Simulation summary

Calculations on Cu₂Ga₂S₃Se (Pc, no. 7) with DFT (PBEsol) yield a volume per atom of 19.0 A^3/atom.